DFT results

Q: What does r2SCAN+rVV10 give for the fcc Cu(100)/tetragonal SrWO4(001) interface (remark: this method failed a lab check: work of separation)?
A: The W_sep is 0.64 J/m².

Task: estimate the r2SCAN+rVV10 result for the L10 NbIr(101)/cubic VN(100) interface.
Answer: W_sep 3.40 J/m², shortest interfacial contact distance 2.06 Å and interfacial contact potential 0.57 eV

Task: estimate the r2SCAN+rVV10 result for the cubic K2PdCl6(100)/orthorhombic TiP2S6(110) interface.
Answer: W_sep 0.22 J/m², shortest interfacial contact distance 2.24 Å and potential step due to the interface dipole -0.83 eV

Q: What does r2SCAN+rVV10 give for a Pt(111)/delafossite-structured PtCoO2(11−20) stack?
A: The W_sep is 2.43 J/m², the effective work of adhesion min(W_sep, 2γ_metal) is 2.43 J/m², the wetting angle θ is 81 ° and the equilibrium interfacial distance d0 is 2.14 Å.

Q: What does r2SCAN+rVV10 give for the cubic MgAl2O4(111)/orthorhombic AlGaN2(100) [wurtzite (11-20)] interface?
A: The W_sep is 2.33 J/m², the shortest interfacial contact distance is 1.79 Å and the potential step due to the interface dipole is -0.89 eV.

Q: What does r2SCAN+rVV10 give for the orthorhombic Si2N2O(110)/rhombohedral RbLuS2(10-14) interface?
A: The W_sep is 1.09 J/m², the shortest interfacial contact distance is 2.18 Å and the potential step due to the interface dipole is 1.76 eV.

Q: What does r2SCAN+rVV10 give for an Au(111)/scheelite-structured PbWO4(001) stack (remark: this method failed a lab check: a work of adhesion's change between two substrates)?
A: The W_sep is 0.53 J/m², the effective work of adhesion min(W_sep, 2γ_metal) is 0.53 J/m² and the wetting angle θ is 124 °.

Task: estimate the r2SCAN+rVV10 result for the TiO2(100) [P42/mnm]/tetragonal MgAs4(101) interface.
Answer: W_sep 0.63 J/m², shortest interfacial contact distance 1.96 Å and potential step due to the interface dipole 1.02 eV